Crystal & Symmetry & Method & Shortest interatomic distance [Å] \\
\hline
Hf2CuGe & No. 11 & PBEsol & 2.412 \\
Bi3PS3 & No. 11 & PBEsol & 2.591 \\
Ti4TaMn & No. 12 & r2SCAN & 2.402 \\
Hf3C2O & No. 12 & r2SCAN & 2.204 \\
Y6AuSe5 & C2/m & PBEsol & 2.849 \\
VTaO4 & No. 14 & HSE06 & 1.964 \\
Mg2YGa4 & No. 15 & PBEsol & 2.465 \\
PtPd2Au & No. 12 & r2SCAN & 2.780 \\